Simulation summary

formula  space group  system  functional  remark  result  experiment
Mo3IrCuAl3  P3m1  -  PET-OMAD-S (machine-learned potential)  without LO-TO splitting  top optical phonon 365 cm-1  -
AlN2Nb4Ru  P-6m2, #187  -  r2SCAN meta-GGA  -  phonon-limited resistivity at 300 K 86.7 μΩ cm  -
LiNbO3-type LiO3Ta  -  pressurized to 15 GPa  HSE06 hybrid DFT  -  calculated smallest direct gap 5.842 eV  LiO3Ta (R3c) at ambient pressure: smallest direct gap = 4.9 eV (298 K)
AlGaPbSe4  P4/nbm, #125  -  HSE06 hybrid DFT  -  energy of formation -0.80 eV/atom  -
Ge3S2Se3Sn2  R3m, #160  uniaxial strain ∥ [0001]: -2.25%  r2SCAN meta-GGA  -  mean transverse strain 0.508 %  -
B2AlInPAs3  Cm  -  HSE06 hybrid DFT  -  hole mass (harmonic mean over directions) 0.258 m_e; energy of mixing from B2Al2PAs3 and B2In2PAs3 in the Cm structure 3.935 meV/atom  -
CuKO  I4/mmm, #139  -  r2SCAN meta-GGA  without LO-TO splitting  top optical phonon 608 cm-1  -
C3Ga4  R-3m, #166  -1.6% biaxial strain parallel to (0001)  r2SCAN meta-GGA  without LO-TO splitting  top optical phonon 687 cm-1  -
Au2BaBi2  P21/m, #11  -  DFT (PBEsol)  -  lowest optical phonon at the zone centre (negative if imaginary) 27.54 cm⁻¹  -
Ba2LaO6Ru  R-3, #148  -0.75% biaxial strain parallel to (0001)  PBEsol+DMFT  not the ground state  calculated band gap 0.94 eV  -
Li2TlGaTe4  I-4  +2% uniaxial strain along [001], other dimensions held  DFT (PBEsol)  -  energy relative to the unstrained cell 1.490 meV/atom; uniaxial stress, positive in tension 0.758 GPa  -
Si3C  P3m1  at 10 GPa  HISS  -  calculated band gap 0.00 eV  -
BaLiP  Cmcm, #63  -  PET-OMAD-S (machine-learned potential)  -  shear modulus (Hill average) 27.99 GPa; Young's modulus (Hill average) 67.71 GPa; Poisson's ratio (Hill average) 0.209; longitudinal speed of sound in a polycrystal 4.412 km/s; transverse speed of sound in a polycrystal 2.675 km/s; elastic Debye temperature 301.8 K  -
N3TaTi2  P31m, #157  -  r2SCAN+SOC  -  energy of formation -1.27 eV/atom  -
Ga3BN4  P-43m  -  BEEF-vdW  -  volume 10.1 Å³/atom  -
ordered Sr0.75Ca0.25O  Pm-3m, #221  -  OFR2  -  energy of mixing from SrO and CaO in the Fm-3m structure 36.36 meV/atom  -